Relaxed structures from a DFT study of W on Hf's site near the interface of amorphous HfO2 on monolayer WSe2

They can include metastable forms and reference structures, such as a clean host or a free molecule. Learned potentials proposed many of the starting structures, and made any amorphous part.

A periodic cell (H8Hf49O104Se32W17, charge -2), relaxed in r2SCAN+rVV10:
210
Lattice="13.1978 0 0 0 11.4296 0 0 0 20.1295" pbc="T T T"
Se 5.337 0.752 1.458
Se 8.665 6.453 1.51
Se 8.646 0.702 1.627
Se 11.992 0.731 1.606
Se 0.43 3.56 1.613
Se 6.961 3.557 1.605
Se 10.332 3.552 1.58
Se 2.048 6.439 1.619
Se 11.984 6.418 1.59
Se 5.307 6.467 1.574
Se 0.414 9.293 1.609
Se 10.351 9.306 1.578
Se 7.038 9.386 1.616
Se 2.085 0.691 1.697
Se 3.722 3.529 1.686
Se 3.662 9.391 1.679
W 8.672 2.635 3.245
W 7.012 5.545 3.196
W 10.301 5.481 3.216
W 8.718 8.329 3.218
W 5.347 8.383 3.231
W 5.382 2.454 3.321
W 2.037 2.61 3.321
W 11.964 2.626 3.28
W 0.406 5.467 3.276
W 3.7 5.518 3.268
W 2.028 8.339 3.293
W 11.964 8.327 3.26
W 0.384 11.17 3.312
W 10.361 11.184 3.263
W 3.869 11.3 3.335
W 6.864 11.352 3.302
Se 8.679 0.727 4.917
Se 3.718 3.583 4.921
Se 7.024 3.624 4.876
Se 10.292 3.6 4.911
Se 2.038 6.431 4.939
Se 8.658 6.438 4.878
Se 11.932 6.419 4.922
Se 5.374 6.481 4.86
Se 3.729 9.32 4.947
Se 7.039 9.335 4.871
Se 10.315 9.283 4.925
Se 2.085 0.69 4.973
Se 11.953 0.732 4.968
Se 0.389 3.585 4.968
Se 0.391 9.265 4.962
Se 5.49 0.798 5.308
H 2.996 5.803 6.984
H 5.925 6.506 7.032
O 5.327 3.22 7.288
H 8.481 7.064 7.267
H 0.401 0.32 7.503
O 3.584 6.068 7.708
O 0.139 10.84 7.728
W 5.995 1.62 7.847
O 0.97 2.041 7.752
O 10.955 2.509 7.795
O 6.215 6.172 7.901
O 8.398 7.714 7.984
O 2.81 9.347 8.197
O 4.032 0.919 8.294
O 7.85 1.33 8.367
O 13.089 4.981 8.531
O 1.047 7.628 8.533
Hf 12.702 3.089 8.584
Hf 5.025 4.644 8.785
O 6.03 11.081 8.823
O 11.944 8.618 8.899
O 10.684 6.37 9.02
Hf 2.431 1.857 9.066
O 3.185 3.768 9.128
Hf 3 7.472 9.093
Hf 0.67 9.615 9.098
Hf 4.082 10.461 9.25
Hf 9.933 2.032 9.338
Hf 10.015 8.235 9.284
O 5.025 8.472 9.308
Hf 12.74 6.656 9.547
Hf 6.841 7.452 9.46
O 5.902 2.933 9.631
O 8.773 3.74 9.584
O 9.83 11.246 9.655
O 8.117 9.194 9.843
Hf 7.752 11.221 9.839
O 2.108 11.374 9.81
O 11.818 1.311 10.132
O 0.856 2.893 10.21
O 6.514 5.484 10.23
O 4.106 5.985 10.192
O 11.265 3.586 10.328
Hf 9.911 5.163 10.589
O 1.667 6.214 10.588
O 2.253 9.012 10.624
O 8.812 7.024 10.713
O 13.038 10.538 10.912
O 8.349 1.445 11.023
Hf 7.28 3.296 10.998
Hf 2.374 4.324 10.983
O 3.191 2.122 11.118
O 13.132 7.983 11.182
O 10.499 8.986 11.194
Hf 11.152 11.116 11.244
O 4.32 10.74 11.324
O 11.578 6.031 11.385
O 6.407 7.837 11.58
O 7.053 10.492 11.669
Hf 12.651 2.626 11.755
Hf 1.673 10.937 11.83
Hf 5.246 6.054 11.901
O 8.846 4.35 12.114
Hf 1.742 7.699 12.125
Hf 8.458 8.751 12.051
O 6.28 1.876 12.295
Hf 4.378 1.25 12.402
O 0.882 4.192 12.36
O 3.755 4.681 12.379
O 3.844 7.78 12.441
O 6.308 4.409 12.537
O 0.728 1.196 12.638
O 11.197 1.273 12.572
Hf 11.713 7.623 12.646
Hf 5.293 9.356 12.6
O 9.359 10.639 12.868
Hf 7.629 0.494 13.136
O 1.374 9.435 13.163
O 2.934 0.13 13.329
O 11.776 3.687 13.294
O 9.752 8.038 13.498
O 0.445 7.023 13.566
O 5.589 11.266 13.627
O 7.18 8.936 13.709
O 11.954 9.442 13.73
O 8.575 2.223 13.768
Hf 7.842 4.199 13.923
O 3.68 2.442 13.973
Hf 0.022 5.004 14.098
O 7.971 6.202 14.117
O 11.429 6.164 14.138
O 5.247 6.291 14.074
Hf 10.549 2.37 14.192
Hf 1.853 1.492 14.449
Hf 4.282 4.324 14.407
O 2.69 5.572 14.579
O 4.835 8.974 14.624
O 0.649 3.067 14.799
Hf 10.26 9.949 14.765
O 7.663 0.012 15.129
O 10.522 0.545 15.074
O 6.232 3.831 15.072
O 9.594 4.229 15.13
Hf 6.642 7.54 15.101
Hf 0.36 9.308 15.12
Hf 9.748 6.456 15.165
Hf 3.525 7.261 15.256
O 1.177 11.219 15.43
Hf 5.596 10.737 15.592
O 2.182 8.638 15.762
O 10.17 8.285 15.974
O 11.463 2.587 16.072
O 13.138 5.12 16.105
O 11.937 10.137 16.17
O 5.205 7.109 16.433
O 2.255 2.064 16.455
O 4.2 3.971 16.513
O 7.942 6.848 16.467
O 13.107 7.831 16.643
O 6.655 9.383 16.641
O 6.025 1.122 16.709
O 3.972 11.075 16.805
O 8.088 2.849 16.883
Hf 0.212 3.18 16.874
O 9.549 10.634 16.946
Hf 11.389 0.554 17.027
Hf 8.215 0.765 17.023
Hf 6.159 3.381 17.078
O 10.191 5.804 17.088
O 2.959 6.536 17.063
Hf 10.071 3.707 17.245
Hf 1.918 0.114 17.39
O 0.045 1.155 17.569
Hf 12.39 6.126 17.819
Hf 1.7 7.959 17.816
Hf 10.63 8.97 17.842
O 9.935 1.633 17.912
O 6.434 5.126 18.04
Hf 3.169 3.111 18.072
O 11.884 4.088 18.123
Hf 4.709 6.44 18.245
O 1.368 9.903 18.25
O 1.376 3.764 18.337
Hf 8.124 6.411 18.354
Hf 5.021 0.516 18.494
O 7.279 0.03 18.62
O 8.805 8.401 18.623
Hf 6.969 9.413 18.646
O 5.172 2.598 18.659
O 11.482 10.649 18.744
O 3.057 1.128 18.776
O 11.333 7.48 18.817
O 8.985 4.559 18.916
O 0.782 6.583 18.856
O 6.425 7.462 18.93
O 3.58 8.021 18.963
O 3.597 4.939 19.146
O 5.153 10.063 19.135
H 4.049 8.862 19.214
H 12.335 10.581 19.196
H 2.69 5.266 19.314
H 8.517 3.998 19.553

A periodic cell (H8Hf49O104Se32W17, charge -2), relaxed in r2SCAN+rVV10:
210
Lattice="13.1978 0 0 0 11.4296 0 0 0 20.1295" pbc="T T T"
Se 8.576 0.632 1.549
Se 6.896 3.478 1.528
Se 5.211 6.343 1.549
Se 8.564 6.358 1.537
Se 1.921 0.615 1.591
Se 5.234 0.649 1.553
Se 11.859 0.634 1.586
Se 0.286 3.481 1.576
Se 3.558 3.453 1.582
Se 10.23 3.471 1.563
Se 1.934 6.347 1.591
Se 11.868 6.332 1.581
Se 0.297 9.196 1.586
Se 3.561 9.234 1.593
Se 6.933 9.223 1.552
Se 10.229 9.213 1.573
W 5.246 2.543 3.223
W 8.555 2.54 3.208
W 3.575 5.374 3.224
W 6.899 5.388 3.181
W 10.206 5.382 3.217
W 11.853 8.237 3.248
W 5.247 8.275 3.192
W 8.566 8.259 3.216
W 3.599 11.123 3.25
W 6.905 11.128 3.204
W 10.209 11.114 3.243
W 1.919 2.516 3.253
W 11.844 2.53 3.258
W 0.29 5.382 3.253
W 1.944 8.253 3.26
W 0.288 11.096 3.267
Se 5.248 6.354 4.824
Se 1.944 0.619 4.932
Se 8.543 0.644 4.892
Se 11.838 0.631 4.937
Se 5.273 0.654 4.894
Se 0.282 3.487 4.927
Se 3.573 3.475 4.889
Se 6.91 3.501 4.867
Se 10.178 3.491 4.901
Se 1.94 6.336 4.906
Se 8.538 6.337 4.856
Se 11.832 6.331 4.92
Se 0.293 9.19 4.934
Se 3.619 9.206 4.911
Se 6.901 9.213 4.871
Se 10.196 9.202 4.909
H 5.888 6.582 7.019
O 5.164 3.43 7.277
H 2.77 5.713 7.312
H 8.569 6.954 7.427
H 0.528 0.455 7.54
O 3.774 0.581 7.72
O 1.193 2.276 7.722
O 3.533 6.159 7.705
O 0.197 10.988 7.722
O 11.227 2.609 7.765
O 6.194 6.234 7.87
O 8.408 7.7 8.018
W 5.182 1.748 8.174
O 2.76 9.429 8.221
O 8.615 1.037 8.302
O 0.01 5.193 8.471
Hf 12.899 3.305 8.566
O 1.053 7.714 8.604
Hf 4.979 4.751 8.789
O 11.963 8.725 8.919
O 5.994 0.027 8.955
O 10.688 6.511 9.016
Hf 2.62 1.957 9.079
Hf 3.032 7.602 9.123
Hf 0.696 9.718 9.091
Hf 10.028 2.092 9.204
O 5.085 8.702 9.192
O 3.118 4.047 9.273
Hf 9.969 8.451 9.346
Hf 4.091 10.56 9.257
O 8.851 3.755 9.515
Hf 12.683 6.799 9.548
Hf 6.773 7.488 9.466
O 5.881 2.95 9.596
Hf 7.898 11.284 9.7
O 7.979 9.195 9.788
O 9.958 10.701 9.794
O 2.174 0.053 9.85
O 4.459 6.416 10.105
O 0.842 2.872 10.248
O 6.597 5.379 10.238
O 11.422 3.723 10.286
O 11.572 1.285 10.357
Hf 9.945 5.243 10.514
O 1.92 6.288 10.665
O 8.78 7.069 10.717
O 2.263 9.095 10.668
Hf 7.336 3.342 10.927
O 13.061 10.58 10.926
O 8.472 1.413 10.96
Hf 2.296 4.298 11.111
O 3.195 2.279 11.186
O 13.156 7.974 11.226
O 10.534 8.832 11.323
O 4.367 10.766 11.349
O 11.547 6.075 11.412
Hf 11.144 11.009 11.404
O 6.408 7.87 11.586
O 7.145 10.482 11.685
Hf 12.556 2.626 11.764
Hf 1.681 11.003 11.825
Hf 5.325 6.074 11.901
O 8.854 4.375 12.036
Hf 1.773 7.733 12.146
Hf 8.445 8.748 12.069
O 6.351 1.87 12.172
Hf 4.44 1.265 12.307
O 3.8 4.789 12.331
O 0.77 4.26 12.393
O 3.845 7.846 12.527
O 0.783 1.277 12.646
O 6.319 4.376 12.561
Hf 5.308 9.391 12.6
Hf 11.708 7.627 12.683
O 11.315 1.178 12.829
O 9.428 10.652 12.894
Hf 7.674 0.502 13.059
O 1.362 9.51 13.191
O 2.983 0.187 13.299
O 11.732 3.686 13.338
O 0.479 7.038 13.612
O 9.735 8.081 13.595
O 5.644 11.327 13.611
O 8.611 2.243 13.728
O 7.171 8.944 13.717
O 11.934 9.516 13.676
O 3.76 2.485 13.927
Hf 7.921 4.22 13.872
Hf 13.178 5.026 14.136
O 8.018 6.222 14.089
O 5.311 6.331 14.055
O 11.432 6.179 14.176
Hf 10.557 2.345 14.275
Hf 1.929 1.56 14.408
Hf 4.408 4.338 14.368
O 2.809 5.549 14.606
O 4.839 9.02 14.648
O 0.702 3.129 14.83
Hf 10.263 10 14.796
Hf 0.386 9.432 15.044
O 6.349 3.877 15.085
Hf 6.68 7.544 15.088
O 7.74 11.346 15.087
O 9.623 4.245 15.165
Hf 9.758 6.494 15.191
Hf 3.549 7.274 15.234
O 10.19 0.633 15.381
O 1.278 11.261 15.414
Hf 5.689 10.74 15.538
O 2.075 8.561 15.76
O 10.218 8.337 15.991
O 11.966 10.331 16.021
O 11.543 2.571 16.12
O 13.164 5.18 16.169
O 2.328 2.087 16.446
O 5.231 7.106 16.408
O 4.303 3.951 16.492
O 7.979 6.84 16.452
O 6.124 1.133 16.635
O 6.742 9.348 16.587
O 4.062 11.077 16.792
Hf 8.364 0.751 16.921
O 8.189 2.823 16.892
Hf 0.284 3.206 16.889
O 12.903 8.011 16.87
Hf 6.258 3.379 17.066
O 10.224 5.824 17.13
O 2.989 6.577 17.072
Hf 11.442 0.561 17.179
Hf 10.133 3.705 17.273
O 9.652 10.578 17.256
Hf 2.003 0.152 17.374
O 0.138 1.18 17.602
Hf 1.713 7.991 17.814
Hf 10.857 8.89 17.837
Hf 12.407 6.107 17.926
O 10.018 1.675 18.033
Hf 3.268 3.112 18.046
O 6.489 5.126 18.05
O 11.941 4.081 18.183
Hf 4.772 6.476 18.224
Hf 8.202 6.41 18.336
O 1.439 9.95 18.277
Hf 5.131 0.492 18.41
O 1.472 3.764 18.351
O 7.342 0.044 18.538
Hf 7.136 9.423 18.54
O 8.907 8.338 18.632
O 5.271 2.571 18.651
O 11.835 10.52 18.721
O 3.156 1.13 18.764
O 9.032 4.546 18.94
O 0.851 6.595 18.88
O 6.491 7.489 18.902
O 3.635 8.08 18.92
H 12.79 10.392 18.888
O 11.313 7.386 18.977
O 3.669 4.957 19.121
H 4.144 8.911 19.137
O 5.298 10.07 19.135
H 2.744 5.266 19.211
H 8.504 3.954 19.492

A periodic cell (H8Hf49O104Se32W17, charge -1, net moment 1 μB), relaxed in r2SCAN+rVV10:
210
Lattice="13.1978 0 0 0 11.4296 0 0 0 20.1295" pbc="T T T"
Se 6.909 3.47 1.542
Se 8.58 6.36 1.538
Se 1.93 0.625 1.604
Se 5.25 0.647 1.565
Se 8.586 0.632 1.559
Se 11.873 0.632 1.594
Se 3.579 3.449 1.609
Se 0.313 3.472 1.596
Se 10.245 3.468 1.571
Se 1.948 6.335 1.597
Se 5.222 6.338 1.553
Se 11.884 6.328 1.581
Se 0.309 9.196 1.586
Se 3.572 9.226 1.586
Se 6.944 9.229 1.559
Se 10.242 9.213 1.572
W 5.266 2.533 3.243
W 8.572 2.536 3.222
W 3.592 5.374 3.24
W 6.916 5.392 3.181
W 10.221 5.383 3.22
W 11.865 8.235 3.247
W 5.256 8.272 3.191
W 8.58 8.261 3.217
W 3.606 11.111 3.241
W 6.919 11.131 3.224
W 10.22 11.11 3.247
W 1.945 2.516 3.286
W 11.861 2.526 3.268
W 0.303 5.379 3.261
W 1.957 8.246 3.256
W 0.302 11.093 3.276
Se 5.268 6.357 4.825
Se 1.965 0.603 4.942
Se 5.273 0.635 4.907
Se 8.56 0.642 4.906
Se 11.851 0.624 4.941
Se 0.295 3.488 4.943
Se 3.615 3.479 4.93
Se 6.93 3.507 4.873
Se 10.196 3.495 4.907
Se 1.949 6.338 4.911
Se 8.553 6.339 4.856
Se 11.845 6.333 4.922
Se 0.307 9.18 4.932
Se 3.629 9.198 4.904
Se 6.911 9.209 4.874
Se 10.211 9.199 4.912
H 5.772 6.632 7.05
H 2.754 5.643 7.288
H 8.493 7.059 7.314
H 0.383 0.358 7.54
O 5.671 3.173 7.635
O 3.512 6.11 7.666
O 0.116 10.864 7.697
O 0.979 2.066 7.753
O 11.005 2.472 7.836
O 6.135 6.289 7.88
O 8.413 7.753 7.984
W 6.166 1.476 8.052
O 2.809 9.401 8.153
O 4.124 0.96 8.311
O 8.067 1.222 8.346
O 13.095 5.033 8.464
O 1.038 7.674 8.522
Hf 12.723 3.146 8.605
Hf 4.976 4.739 8.836
O 6.112 11.037 8.801
O 11.946 8.637 8.904
Hf 2.464 1.911 9.047
O 3.082 3.858 9.041
O 10.676 6.382 8.997
Hf 2.987 7.535 9.079
Hf 0.656 9.656 9.095
Hf 4.084 10.484 9.233
Hf 10.024 8.251 9.318
O 4.992 8.53 9.283
Hf 9.96 2.019 9.389
Hf 6.824 7.545 9.445
Hf 12.74 6.681 9.544
O 8.73 3.717 9.565
O 9.9 11.224 9.755
O 2.119 11.405 9.751
O 8.152 9.209 9.873
Hf 7.843 11.233 9.903
O 0.845 2.922 10.218
O 6.574 5.676 10.2
O 4.072 6.077 10.207
O 11.789 1.339 10.289
O 5.385 3.472 10.293
O 11.277 3.634 10.323
Hf 9.886 5.173 10.556
O 1.639 6.241 10.582
O 2.279 9.048 10.589
O 8.858 7.056 10.756
O 13.089 10.583 10.911
Hf 7.209 3.309 10.979
Hf 2.391 4.357 10.985
O 8.397 1.454 11.072
O 3.115 2.115 11.105
O 13.14 8.026 11.174
O 10.528 8.992 11.222
O 4.331 10.795 11.296
O 11.561 6.073 11.364
Hf 11.197 11.096 11.365
O 6.391 7.91 11.568
O 7.079 10.517 11.694
Hf 12.661 2.651 11.8
Hf 1.734 11.031 11.787
Hf 5.266 6.081 11.872
O 8.814 4.339 12.07
Hf 1.748 7.744 12.102
Hf 8.467 8.748 12.072
Hf 4.424 1.328 12.349
O 6.338 1.929 12.354
O 0.896 4.242 12.366
O 3.74 4.757 12.4
O 3.832 7.836 12.451
O 6.332 4.493 12.582
Hf 11.713 7.65 12.628
Hf 5.286 9.395 12.599
O 0.779 1.249 12.651
O 11.293 1.231 12.757
O 9.399 10.67 12.879
Hf 7.67 0.528 13.134
O 1.397 9.522 13.131
O 3 0.195 13.302
O 11.803 3.716 13.337
O 9.769 8.067 13.513
O 0.475 7.092 13.579
O 11.94 9.536 13.635
O 5.617 11.317 13.613
O 7.166 8.95 13.71
O 8.606 2.248 13.802
O 3.738 2.498 13.938
Hf 7.887 4.225 13.9
Hf 0.059 5.051 14.119
O 8.021 6.234 14.091
O 11.468 6.2 14.137
O 5.259 6.35 14.051
Hf 10.569 2.395 14.258
Hf 1.928 1.553 14.432
Hf 4.352 4.376 14.389
O 2.729 5.583 14.623
O 4.811 9.018 14.63
O 0.721 3.132 14.822
Hf 10.273 10.027 14.771
Hf 0.384 9.431 15.009
O 6.297 3.888 15.086
O 9.644 4.262 15.14
Hf 6.669 7.54 15.082
O 7.729 11.35 15.115
Hf 9.784 6.494 15.157
O 10.24 0.647 15.31
Hf 3.526 7.286 15.255
O 1.278 11.252 15.407
Hf 5.66 10.739 15.546
O 2.061 8.58 15.764
O 10.199 8.352 15.94
O 11.98 10.324 15.996
O 11.541 2.59 16.1
O 13.172 5.19 16.146
O 7.979 6.837 16.44
O 5.222 7.099 16.408
O 2.329 2.083 16.452
O 4.269 3.979 16.514
O 6.102 1.14 16.638
O 6.708 9.342 16.585
O 4.044 11.073 16.796
Hf 8.35 0.771 16.935
O 8.171 2.851 16.882
Hf 0.277 3.22 16.882
O 12.89 8.013 16.853
Hf 11.438 0.57 17.136
Hf 6.234 3.392 17.068
O 10.24 5.838 17.095
O 2.974 6.592 17.084
O 9.66 10.598 17.179
Hf 10.128 3.724 17.255
Hf 1.987 0.152 17.383
O 0.128 1.187 17.58
Hf 1.697 8.008 17.824
Hf 10.849 8.895 17.797
Hf 12.398 6.12 17.91
O 10.011 1.682 17.997
Hf 3.251 3.121 18.064
O 6.48 5.134 18.053
O 11.935 4.091 18.164
Hf 4.761 6.478 18.229
Hf 8.194 6.427 18.323
O 1.42 9.959 18.297
Hf 5.114 0.504 18.413
O 1.454 3.772 18.352
O 7.345 0.047 18.532
Hf 7.112 9.424 18.538
O 8.896 8.364 18.599
O 5.257 2.579 18.657
O 11.801 10.532 18.691
O 3.143 1.13 18.77
O 9.041 4.571 18.923
O 0.832 6.613 18.884
O 6.483 7.493 18.907
O 3.628 8.089 18.919
H 12.75 10.406 18.888
O 11.295 7.399 18.953
O 3.654 4.965 19.138
H 4.131 8.92 19.143
O 5.287 10.086 19.144
H 2.732 5.279 19.232
H 8.517 3.979 19.479

A periodic cell (H8Hf49O104Se32W17, charge -1, net moment 1 μB), relaxed in r2SCAN+rVV10:
210
Lattice="13.1978 0 0 0 11.4296 0 0 0 20.1295" pbc="T T T"
Se 8.56 0.654 1.541
Se 6.878 3.498 1.522
Se 5.194 6.364 1.54
Se 8.55 6.38 1.53
Se 6.916 9.244 1.548
Se 1.896 0.636 1.579
Se 5.218 0.666 1.554
Se 11.838 0.654 1.581
Se 0.265 3.502 1.568
Se 3.538 3.474 1.574
Se 10.212 3.492 1.56
Se 1.912 6.367 1.582
Se 11.849 6.353 1.575
Se 0.276 9.216 1.578
Se 10.211 9.235 1.567
Se 3.541 9.251 1.579
W 1.898 2.537 3.243
W 5.227 2.569 3.213
W 8.537 2.558 3.204
W 0.271 5.402 3.247
W 3.556 5.399 3.213
W 6.883 5.411 3.171
W 10.189 5.403 3.212
W 1.927 8.273 3.249
W 5.226 8.295 3.183
W 8.548 8.281 3.21
W 11.833 8.257 3.242
W 3.57 11.137 3.236
W 6.898 11.149 3.201
W 10.186 11.135 3.239
W 11.826 2.55 3.253
W 0.27 11.116 3.26
Se 5.231 6.375 4.814
Se 8.521 6.358 4.848
Se 1.925 0.639 4.921
Se 11.82 0.649 4.929
Se 5.248 0.67 4.873
Se 8.526 0.667 4.892
Se 0.264 3.508 4.92
Se 3.55 3.5 4.874
Se 6.893 3.525 4.855
Se 10.16 3.511 4.896
Se 1.921 6.358 4.898
Se 11.814 6.352 4.914
Se 0.276 9.209 4.925
Se 3.599 9.226 4.899
Se 6.881 9.234 4.862
Se 10.178 9.222 4.904
H 5.902 6.589 7.018
H 2.832 5.687 7.232
O 5.119 3.385 7.264
H 8.595 6.966 7.41
H 0.502 0.428 7.523
O 1.166 2.266 7.713
O 3.561 6.128 7.69
O 0.197 10.961 7.733
O 3.792 0.576 7.839
O 11.211 2.589 7.771
O 6.215 6.231 7.863
O 8.431 7.703 8.013
W 5.252 1.769 8.158
O 2.777 9.388 8.204
O 8.573 1.035 8.322
O 0.007 5.177 8.469
Hf 12.871 3.298 8.58
O 1.052 7.693 8.596
Hf 5.008 4.77 8.798
O 11.973 8.721 8.927
O 10.698 6.506 9.024
O 5.943 0.086 9.07
Hf 2.566 1.938 9.052
Hf 3.012 7.55 9.108
Hf 0.693 9.699 9.107
Hf 10.028 2.052 9.214
O 5.095 8.67 9.213
O 3.154 3.992 9.254
Hf 9.99 8.45 9.345
Hf 4.074 10.469 9.285
O 8.881 3.735 9.533
Hf 6.826 7.472 9.469
O 5.951 2.962 9.557
Hf 12.69 6.779 9.555
Hf 7.901 11.279 9.737
O 2.179 0.037 9.842
O 7.997 9.196 9.788
O 9.965 10.732 9.809
O 4.423 6.348 10.106
O 0.875 2.838 10.236
O 6.608 5.385 10.224
O 11.456 3.716 10.287
O 11.598 1.279 10.363
Hf 9.969 5.228 10.524
O 2.301 9.073 10.641
O 1.903 6.256 10.656
O 8.786 7.062 10.707
O 13.094 10.576 10.938
O 8.484 1.407 10.981
Hf 7.37 3.331 10.951
O 3.259 2.198 11.135
Hf 2.325 4.279 11.098
O 13.176 7.978 11.215
O 10.545 8.831 11.318
O 11.572 6.071 11.411
O 4.329 10.765 11.367
Hf 11.173 11.005 11.418
O 6.418 7.856 11.579
O 7.141 10.474 11.691
Hf 12.584 2.608 11.775
Hf 1.727 10.999 11.842
Hf 5.329 6.065 11.905
O 8.876 4.372 12.045
Hf 1.784 7.725 12.143
Hf 8.458 8.738 12.076
O 6.357 1.866 12.178
O 3.813 4.756 12.334
Hf 4.448 1.274 12.386
O 0.806 4.227 12.387
O 6.349 4.38 12.542
O 3.862 7.826 12.504
O 0.813 1.265 12.645
Hf 5.316 9.38 12.601
Hf 11.724 7.626 12.685
O 11.338 1.171 12.836
O 9.432 10.646 12.894
Hf 7.685 0.494 13.075
O 1.386 9.495 13.185
O 2.995 0.176 13.35
O 11.748 3.682 13.328
O 0.49 7.028 13.597
O 9.749 8.07 13.585
O 5.653 11.316 13.615
O 8.615 2.241 13.727
O 7.177 8.931 13.714
O 11.944 9.516 13.674
O 3.744 2.494 13.944
Hf 7.921 4.218 13.887
Hf -0.001 5.018 14.131
O 8.022 6.219 14.09
O 5.309 6.317 14.053
O 11.447 6.176 14.173
Hf 10.565 2.351 14.276
Hf 1.919 1.548 14.439
Hf 4.386 4.351 14.396
O 2.79 5.565 14.597
O 4.84 9.013 14.639
O 0.697 3.119 14.835
Hf 10.267 10.004 14.802
O 6.337 3.877 15.08
Hf 6.683 7.536 15.092
Hf 0.384 9.424 15.058
O 7.741 11.341 15.092
O 9.633 4.244 15.158
Hf 9.768 6.491 15.187
Hf 3.545 7.283 15.241
O 10.194 0.636 15.372
O 1.265 11.255 15.432
Hf 5.682 10.735 15.549
O 2.09 8.579 15.767
O 10.221 8.336 15.987
O 11.964 10.33 16.024
O 11.542 2.572 16.121
O 13.172 5.177 16.16
O 5.231 7.099 16.405
O 2.328 2.086 16.46
O 4.293 3.959 16.5
O 7.986 6.839 16.451
O 6.119 1.133 16.633
O 6.734 9.343 16.588
O 12.924 8.014 16.843
O 4.058 11.076 16.798
Hf 8.359 0.757 16.923
O 8.185 2.831 16.883
Hf 0.281 3.208 16.899
Hf 6.254 3.381 17.067
O 10.231 5.823 17.122
O 2.988 6.579 17.07
Hf 11.439 0.564 17.179
O 9.645 10.581 17.241
Hf 10.133 3.708 17.274
Hf 1.996 0.151 17.395
O 0.133 1.182 17.61
Hf 1.716 7.997 17.818
Hf 10.84 8.897 17.839
Hf 12.409 6.114 17.91
O 10.012 1.677 18.029
O 6.487 5.128 18.049
Hf 3.264 3.114 18.061
O 11.943 4.088 18.179
Hf 4.771 6.477 18.226
Hf 8.198 6.412 18.338
O 1.433 9.95 18.295
Hf 5.128 0.495 18.413
O 1.468 3.765 18.362
O 7.34 0.046 18.536
Hf 7.13 9.425 18.544
O 8.905 8.343 18.632
O 5.271 2.573 18.652
O 11.819 10.526 18.723
O 3.156 1.131 18.776
O 9.031 4.551 18.936
O 0.847 6.6 18.873
O 6.49 7.49 18.903
O 3.639 8.083 18.917
H 12.771 10.395 18.902
O 11.319 7.393 18.964
O 3.665 4.964 19.123
H 4.148 8.916 19.135
O 5.295 10.073 19.138
H 2.74 5.273 19.213
H 8.506 3.957 19.489
